Calculated properties

Formula	Symmetry	System	Method	Remark	Mn–O nearest-neighbour bond length for charge +3 [Å]	Manganese displacement from the lattice site in the +3 charge state [Å]	Mn–O nearest-neighbour bond length for charge 0 [Å]	Manganese displacement from the lattice site in the 0 charge state [Å]	Mn–O nearest-neighbour bond length for charge -1 [Å]	Manganese displacement from the lattice site in the -1 charge state [Å]
cubic SrTiO3	Pm-3m	Mn at the Ti position	DFT-HSE06	this charge state isn't settled	1.83	0.02	1.91	0.00	1.93	0.00